AlIn2As2Sb [Imm2, No. 44] / r2SCAN+rVV10 / hole effective mass (harmonic mean over directions): 0.093 m_0
Hf2PbBaO6 [Pmm2, No. 25] / HSE06@PBE / calculated lowest direct bandgap: 4.975 eV
SiC3 [P-4m2] / GFN1-xTB (tight binding) / bulk modulus B0: 314 GPa
MnS [Cmc21, No. 36], -0.75% axial strain in the [100] direction / DFT (LDA) (remark: doubtful) / electron effective mass m*: 1.22 m_0
CdMgSSe [P3m1] / DFT-PBE (remark: without LO-TO splitting) / ω_max(Γ): 319 cm⁻¹
AlGa2As3 [Imm2, No. 44], (001) in-plane biaxial strain of +2%, no out-of-plane cell relaxation / DFT-PBEsol / lowest zone-centre optic mode frequency (negative when imaginary): 76.37 cm⁻¹
AlCr3Li4O8 [C2, No. 5] / PBE+U / magnetic moment: 0.19 μB per atom
NaCl-type TmP / DFT-PBEsol (remark: not the ground state) / magnetic moment: 0.81 μB per atom